{"formula": "CrRh2", "case": "(010) film, about 14 Å thick ({10-10} on the underlying hexagonal axes), with Co for the outermost Rh", "xc": "PBEsol", "remark": "doubtful", "density of states within about 0.2 eV of the Fermi level [states/eV per atom]": 1.131, "spin polarisation near the Fermi level [%]": -12.64, "largest spin moment on one atom [μB]": 1.544}
{"formula": "GdPtSi", "case": "film with its surfaces parallel to the (110) planes, thickness ~7 Å, Pd replacing the outermost Pt atoms", "xc": "r2SCAN", "density of states within about 0.2 eV of the Fermi level [states/eV per atom]": 0.554, "spin polarisation near the Fermi level [%]": 14.32, "largest spin moment on one atom [μB]": 6.858}
{"formula": "Zr₃Co₂Ga₄(010) surface", "sg": "C2/m", "case": "8.1 Å thick film", "xc": "LDA", "density of states within about 0.2 eV of the Fermi level [states/eV per atom]": 0.792}
{"formula": "MnFe3Co", "sg": "Imm2", "xc": "r2SCAN", "density of states within about 0.2 eV of the Fermi level [states/eV per atom]": 0.861, "spin polarisation near the Fermi level [%]": -38.40}
{"formula": "Sr2CaIr", "sg": "Pnma", "case": "(010) surface, 4.8 Å film", "xc": "vdW-DF3-opt1", "remark": "doubtful", "density of states within about 0.2 eV of the Fermi level [states/eV per atom]": 0.571}
{"formula": "Ba₂PtCu(112̄0) surface", "sg": "R3m", "case": "8.9 Å thick film", "xc": "HSE06", "density of states within about 0.2 eV of the Fermi level [states/eV per atom]": 0.711}
{"formula": "MnPt₂Al₄(101̄1) surface", "sg": "R3̄m", "case": "10.8 Å thick film", "xc": "LDA", "density of states within about 0.2 eV of the Fermi level [states/eV per atom]": 0.574, "spin polarisation near the Fermi level [%]": -59.24, "largest spin moment on one atom [μB]": 2.157}
{"formula": "MnPd₄", "sg": "I4/m", "xc": "HSE06", "remark": "not the ground state", "density of states within about 0.2 eV of the Fermi level [states/eV per atom]": 0.376, "spin polarisation near the Fermi level [%]": -54.10, "largest spin moment on one atom [μB]": 4.493}
{"formula": "Au₂Al(001) surface", "sg": "Pnma", "case": "8.9 Å thick film", "xc": "r2SCAN", "remark": "doubtful", "density of states within about 0.2 eV of the Fermi level [states/eV per atom]": 0.379}
{"formula": "GdPt₂In", "sg": "P6₃/mmc", "xc": "HISS", "density of states within about 0.2 eV of the Fermi level [states/eV per atom]": 0.418, "spin polarisation near the Fermi level [%]": 6.43, "largest spin moment on one atom [μB]": 7.128}
{"formula": "RuPt3", "sg": "P4/mmm", "case": "(110) surface, 3.9 Å film", "xc": "HSE06", "remark": "doubtful", "density of states within about 0.2 eV of the Fermi level [states/eV per atom]": 0.686}
{"formula": "Ca₅Mg", "sg": "P4/mmm", "xc": "HSE06", "density of states within about 0.2 eV of the Fermi level [states/eV per atom]": 0.854}
{"formula": "IrRh₂Pt(112̄0) surface", "sg": "R3̄m", "case": "4.1 Å thick film", "xc": "PBEsol", "density of states within about 0.2 eV of the Fermi level [states/eV per atom]": 2.353}
{"formula": "LaCoAl(001) surface", "sg": "P2₁/c", "case": "10.1 Å thick film", "xc": "r2SCAN", "density of states within about 0.2 eV of the Fermi level [states/eV per atom]": 0.646}
{"formula": "Sc₃CoIn₂", "sg": "P4/mmm", "xc": "HSE06", "density of states within about 0.2 eV of the Fermi level [states/eV per atom]": 0.265, "spin polarisation near the Fermi level [%]": 7.28, "largest spin moment on one atom [μB]": 1.790}
{"formula": "MgPt₂Zn₂Ga₂(112̄0) surface", "sg": "R3̄m", "case": "6.5 Å thick film", "xc": "r2SCAN", "density of states within about 0.2 eV of the Fermi level [states/eV per atom]": 0.382}
{"formula": "MgMnSi", "sg": "P4/nmm", "xc": "BEEF-vdW", "density of states within about 0.2 eV of the Fermi level [states/eV per atom]": 0.530, "spin polarisation near the Fermi level [%]": -13.02, "largest spin moment on one atom [μB]": 1.871}
{"formula": "Ba₃LaO₄(100) surface", "sg": "I4/mmm", "case": "8.0 Å thick film", "xc": "r2SCAN", "density of states within about 0.2 eV of the Fermi level [states/eV per atom]": 0.438}
{"formula": "Ti₃Co₂Cu₃(101̄0) surface", "sg": "P6̄2m", "case": "16.8 Å thick film", "xc": "PBEsol", "density of states within about 0.2 eV of the Fermi level [states/eV per atom]": 0.793}
{"formula": "Ti₄TaAl₅(110) surface", "sg": "P2/m", "case": "5.2 Å thick film", "xc": "PBEsol", "density of states within about 0.2 eV of the Fermi level [states/eV per atom]": 1.354}
{"formula": "Ti₂RhSi₂(100) surface", "sg": "P4/mbm", "case": "9.1 Å thick film", "xc": "vdW-DF3-opt1", "density of states within about 0.2 eV of the Fermi level [states/eV per atom]": 0.610}
{"formula": "Au8Ag", "sg": "I4/mmm", "case": "(110) surface, 18.3 Å film", "xc": "LDA", "remark": "doubtful", "density of states within about 0.2 eV of the Fermi level [states/eV per atom]": 0.250}
{"formula": "PdGeBi", "sg": "C2/m", "xc": "HISS", "density of states within about 0.2 eV of the Fermi level [states/eV per atom]": 0.291}
{"formula": "Sc₂SbSe(100) surface", "sg": "Pnma", "case": "10.2 Å thick film", "xc": "PBEsol", "density of states within about 0.2 eV of the Fermi level [states/eV per atom]": 0.637}